Calculated properties

1. clean Si(001)-(2×1) apart from the reaction site, reaction SiCl2* → SiCl* + Cl* (decomposition of an adsorbed fragment; the group's Cl moves to a surface Si atom that is two bonds from its site) bridging the two atoms of one dimer (Si and Si), in-plane supercell area 2.36 nm²: transition-state theory on r²SCAN+rVV10 (remark: this method missed its lab check on barriers; a state with two lone dangling bonds may have a lower, spin-polarized form) log10 of the rate constant of crossing the barrier in s⁻¹ (400 °C) 7.6, log10 of the rate constant of crossing the barrier in s⁻¹ (600 °C) 8.7, log10 of the rate constant of crossing the barrier in s⁻¹ (800 °C) 9.4, log10 of the rate constant of crossing the barrier in s⁻¹ (1000 °C) 9.9